DFT results

tetragonal Cs₂RbTlCl₄ (#139) by HSE → lattice constant a 6.833 Å, lattice constant c 13.66 Å, density 3.633 g/cm³, mean distance to the nearest neighbour 3.382 Å, shortest distance from Tl to its first shell of neighbours 3.329 Å, longest distance from Tl to its first shell of neighbours 3.416 Å
orthorhombic Y₂MnFe₃Al₄C₂ (#69) by r²SCAN → lattice constant a 7.715 Å, lattice constant b 7.735 Å, lattice constant c 10.98 Å, density 5.394 g/cm³, mean distance to the nearest neighbour 2.222 Å